First-principles data

A Ga atom (bonded to 5 O; 3.02 Å from the defect) at interstitial H (charge +1; as a hydroxyl; nearest metals Ga at 2.3 Å, Ga at 2.4 Å, Ga at 2.4 Å, Ga at 2.8 Å and Ga at 3.0 Å) in amorphous Ga2O3 was studied in HSE06 on r2SCAN geometries (remark: such values missed their lab check; a learned potential made the glass; the sign means little, as η is near 1), where its quadrupole interaction constant C_Q of the ⁷¹Ga nucleus equals 15.8 MHz. Within PBE0-D3(BJ) on r2SCAN+rVV10 geometries, the reaction Si-N + HBr → Si-Br + H-N of one molecule with one Si-N bond in hydrogenated amorphous silicon carbonitride (SiCN:H) with 39% H (modelled as Si36N22C28H54) (at one 1.77 Å bond picked as typical, with the attacked Si bonded to 3 N and 1 C, and the leaving N to 3 Si at angles of 118° and 122° to the bond) (remark: barely checked against measurements; the glass is a bond-switching model; probably about 0.2 eV too low, to judge by coupled cluster on molecules; the highest of 2 saddles) is found to have a reaction barrier measured from the free molecule and the empty glass of 0.06 eV.